First-principles data

reaction Rh(CH2CHCHCH2)(Cp)* + O* → Rh(Cp)* + CH2CHCH(CH2)O* on Rh(100) by RPBE//rev-vdW-DF2 (remark: an adsorbate's ring lies on the surface, and has nearly left its metal; the saddle is only one stage's, and another may be higher; a lower path, on which other bonds change too, may exist; DFT didn't follow the whole path) → E_act vs. separately adsorbed reactants 2.24 eV
elementary step Ir(acac)* + H* → Ir* + Hacac* on the Ir(211) surface, Hacac: acetylacetone (enol), acac: acetylacetonate by optB88-vdW//rev-vdW-DF2 (remark: the same calculation in rev-vdW-DF2 missed its lab check; the saddle is only one stage's, and another may be higher; DFT didn't follow the whole path) → E_act vs. separately adsorbed reactants 1.34 eV